Simulation summary

α-bismuth triselenide, carbon-for-selenium substitution (C(Se)), substitutional on Wyckoff letter c (multiplicity 6), bismuth coordination number 3, mean neighbour distance 2.85 Å by r2SCAN+rVV10 (remark: this charge state isn't settled) → distance between C and its nearest neighbor Bi in the -1 charge state 2.32 Å, Δr(C) from the lattice site, q = -1 0.66 Å, distance between C and its nearest neighbor Bi in the -2 charge state 2.23 Å, Δr(C) from the lattice site, q = -2 0.55 Å